Simulation summary

With HSE06 ΔSCF on r2SCAN geometries, we obtain for a Ga atom (with a share of the trapped electrons; neighbours O at 1.93, 1.93 and 1.94 Å; nearest metal Ga at 2.46 Å; 1.14 Å from the defect) at an O vacancy (charge 0; the missing O was bonded to 3 Ga; nearest metals Ga at 1.1 Å, Ga at 1.7 Å, Ga at 2.6 Å, Ga at 3.1 Å and Ga at 3.5 Å) in glassy Ga₂O₃ (remark: not checked against measurements; a learned potential made the glass) a gallium 2p core-level binding energy minus its mean value in the film without defects of -0.01 eV. With r2SCAN ΔSCF, we obtain for a Ga atom (with a share of the trapped electrons; neighbours O at 1.86, 1.91 and 1.97 Å; nearest metal Ga at 2.63 Å; 1.52 Å from the defect) at an O vacancy (charge 0; the missing O was bonded to 2 Ga and 1 Zn; nearest metals Ga at 1.4 Å, Ga at 1.5 Å, Zn at 2.1 Å, Ga at 2.8 Å and Ga at 3.7 Å) in amorphous In-Ga-Zn oxide (In:Ga:Zn = 2:1:1) (remark: not checked against measurements; a learned potential made the glass) a gallium 2p core-level binding energy minus its mean value in the film without defects of -0.31 eV. Calculations on a Ga atom (with a share of the trapped electrons; neighbours O at 1.92, 2.07 and 2.16 Å; H at 1.70 Å; nearest metal Ga at 2.54 Å; 1.17 Å from the defect) at an O vacancy holding one H (charge -1; as H on metal; the missing O was bonded to 2 Ga and 1 Zn; nearest metals Ga at 1.2 Å, Ga at 1.8 Å, Zn at 2.5 Å, Ga at 3.3 Å and Ga at 3.3 Å) in amorphous oxide of Ga and Zn in the atomic ratio 5:1 with LAK ΔSCF on r2SCAN geometries (remark: not checked against measurements; a learned potential made the glass; metals trap two of the electrons, and in HSE06 such forms are almost never as stable as charge +1; without the cell's charged background, about 0.2 eV higher per unit of positive charge) yield a gallium 2p core-level binding energy minus its mean value in the film without defects of -0.59 eV. With r2SCAN ΔSCF, we obtain for fluorine at the nitrogen position complexed with fluorine at the nitrogen position (FN–FN) in wurtzite GaN (charge 0, atom: Ga with 1 F at 1.91 Å, 2 N at 1.95 Å and 1 Ga at 2.45 Å, 1.9 Å from the defect) (remark: such values missed their lab check, which had only other elements) a Ga 2p core-electron binding energy shift (ΔCEBE) relative to the pristine lattice of -0.22 eV, an initial-state Ga 2p binding-energy shift with respect to the pristine crystal of -0.01 eV and a final-state contribution to the Ga 2p core-level shift relative to the perfect crystal of -0.21 eV. Calculations on a Ga atom (neighbours O at 1.84, 1.84, 1.89, 1.98 and 2.15 Å; nearest metal Zn at 3.03 Å; 2.56 Å from the defect) at interstitial H (charge +1; as a hydroxyl; nearest metals Zn at 2.4 Å, Ga at 2.6 Å, Ga at 2.6 Å, In at 3.1 Å and Zn at 3.2 Å) in InGaZnO₄ (amorphous, low density, 5.53 g/cm³) with r2SCAN ΔSCF (remark: not checked against measurements; a learned potential made the glass; without the cell's charged background, about 0.2 eV higher per unit of positive charge) yield a gallium 2p core-level binding energy minus its mean value in the film without defects of -0.07 eV. Calculations on a Ga atom (bonded to 5 O at 1.88 to 2.06 Å; 4.1 Å into the amorphous In3GaZn2O8 from the interface) in a stack of amorphous In₃GaZn₂O₈ capped with amorphous Al₂O₃ with HSE06 ΔSCF (remark: atoms' shifts narrowly missed their lab check; one small model of the interface) yield an EB − ⟨EB⟩ for Ga 2p (average taken inside the amorphous In₃GaZn₂O₈) of -0.10 eV. Calculations on a Ga atom (with a share of the trapped electrons; neighbours O at 1.87, 1.91 and 1.92 Å; nearest metal In at 2.67 Å; 1.65 Å from the defect) at an O vacancy (charge 0; the missing O was bonded to 1 In and 1 Ga; nearest metals Ga at 1.6 Å, In at 1.7 Å, Ga at 2.8 Å, Zn at 3.0 Å and Ga at 3.7 Å) in amorphous In-Ga-Zn oxide (In:Ga:Zn = 1:4:1) with HSE06 ΔSCF on r2SCAN geometries (remark: not checked against measurements; a learned potential made the glass) yield a gallium 2p core-level binding energy minus its mean value in the film without defects of -0.38 eV. Calculations on carbon at the arsenic position complexed with interstitial hydrogen (C_As–Hᵢ) in zinc-blende GaAs (charge 0, atom: Ga with 1 C at 2.04 Å and 3 As at 2.47 to 2.52 Å, 2.0 Å from the defect) with HSE06 ΔSCF on r2SCAN geometries (remark: such values missed their lab check, which had only other elements; one k-point can split like atoms by about 0.3 eV) yield a Ga 2p core-electron binding energy shift (ΔCEBE) relative to the pristine lattice of -0.14 eV. Calculations on a Ga atom (neighbours O at 1.82, 1.85, 1.86 and 1.90 Å; nearest metal In at 3.00 Å) in amorphous oxide of In and Ga in the atomic ratio 1:1 (pristine structure from quench run 4) with HSE06 ΔSCF on r2SCAN geometries (remark: not checked against measurements; a learned potential made the glass) yield a gallium 2p core-level binding energy minus its mean value in the film without defects of 0.30 eV. With r2SCAN ΔSCF, we obtain for a Ga atom (with a share of the trapped electrons; neighbours O at 1.91, 1.94, 2.05 and 2.14 Å; nearest metal In at 2.64 Å; 1.76 Å from the defect) at an O vacancy (charge 0; the missing O was bonded to 1 In and 2 Ga; nearest metals In at 1.5 Å, Ga at 1.8 Å, Ga at 2.5 Å, Ga at 3.4 Å and Ga at 3.7 Å) in amorphous oxide of In and Ga in the atomic ratio 1:5 (remark: not checked against measurements; a learned potential made the glass) a gallium 2p core-level binding energy minus its mean value in the film without defects of -0.29 eV. With HSE06 ΔSCF on r2SCAN geometries, we obtain for a Ga atom (neighbours O at 1.75, 1.76 and 1.77 Å; nearest metal Zn at 3.01 Å; 2.41 Å from the defect) at an O vacancy (charge +2; the missing O was bonded to 2 Ga and 2 Zn; nearest metals Zn at 2.4 Å, Ga at 2.4 Å, Zn at 2.5 Å, Ga at 3.0 Å and Zn at 3.1 Å) in amorphous mixed oxide of indium, gallium and zinc in the atomic proportions 1:3:6 (remark: not checked against measurements; a learned potential made the glass; without the cell's charged background, about 0.2 eV higher per unit of positive charge) a gallium 2p core-level binding energy minus its mean value in the film without defects of 0.93 eV. Calculations on a Ga atom (neighbours O at 1.81, 1.85 and 1.85 Å; H at 1.64 Å; nearest metal Ga at 3.06 Å; 1.64 Å from the defect) at an O vacancy holding two H (charge 0; as two H on metals; the missing O was bonded to 2 Ga and 1 Zn; nearest metals Ga at 1.7 Å, Zn at 2.0 Å, Ga at 2.0 Å, Ga at 3.1 Å and In at 3.4 Å) in amorphous mixed oxide of indium, gallium and zinc in the atomic proportions 1:3:2 with HSE06 ΔSCF on r2SCAN geometries (remark: not checked against measurements; a learned potential made the glass) yield a gallium 2p core-level binding energy minus its mean value in the film without defects of 0.00 eV. Calculations on a Ga atom (neighbours O at 1.81, 1.84, 1.85 and 1.90 Å; nearest metal Zn at 2.84 Å) in amorphous mixed oxide of indium, gallium and zinc in the atomic proportions 1:1:2 (pristine structure from quench run 3) with r2SCAN ΔSCF (remark: not checked against measurements; a learned potential made the glass) yield a gallium 2p core-level binding energy minus its mean value in the film without defects of 0.34 eV. Calculations on a Ga atom (with a share of the trapped electrons; neighbours O at 1.86, 1.87 and 1.91 Å; nearest metal Zn at 2.70 Å; 1.61 Å from the defect) at an O vacancy (charge 0; the missing O was bonded to 2 Ga and 1 Zn; nearest metals Zn at 1.6 Å, Ga at 1.6 Å, Ga at 1.6 Å, Ga at 3.1 Å and Ga at 3.3 Å) in amorphous mixed oxide of indium, gallium and zinc in the atomic proportions 1:2:1 with HSE06 ΔSCF on r2SCAN geometries (remark: not checked against measurements; a learned potential made the glass) yield a gallium 2p core-level binding energy minus its mean value in the film without defects of 0.08 eV. Calculations on an arsenic–gallium divacancy (VAs–VGa) in CuAu-I ordered InGaAs₂ (P4̄m2) (In and Ga in alternate (001) planes (the real alloy is mostly random), charge 0, atom: Ga with 3 As at 2.41 Å, 3.1 Å from the defect) with HSE06 ΔSCF on r2SCAN geometries (remark: such values missed their lab check, which had only other elements; one k-point can split like atoms by about 0.3 eV) yield a Ga 2p core-electron binding energy shift (ΔCEBE) relative to the pristine lattice of 0.55 eV. With r2SCAN ΔSCF, we obtain for a Ga atom (neighbours O at 1.80, 1.81, 1.93 and 1.99 Å; nearest metal Zn at 2.96 Å; 2.63 Å from the defect) at interstitial H (charge +1; as a hydroxyl; nearest metals In at 2.6 Å, Ga at 2.6 Å, In at 2.7 Å, Ga at 2.7 Å and Ga at 3.0 Å) in amorphous mixed oxide of indium, gallium and zinc in the atomic proportions 2:2:1 (remark: not checked against measurements; a learned potential made the glass; without the cell's charged background, about 0.2 eV higher per unit of positive charge) a gallium 2p core-level binding energy minus its mean value in the film without defects of 0.94 eV.